Computed values

We ran HSE06 on r2SCAN geometries on an O atom (bonded to 2 Ga and 2 Zn; 3.33 Å from the defect) at interstitial H (charge +1; as a hydroxyl; nearest metals Ga at 2.4 Å, Zn at 2.7 Å, Zn at 2.9 Å, Zn at 2.9 Å and Ga at 3.1 Å) in low-density amorphous InGaZnO4 (5.24 g/cm³) (remark: such values missed their lab check; a learned potential made the glass) and found that its quadrupole coupling C_Q of ¹⁷O is 4.47 MHz.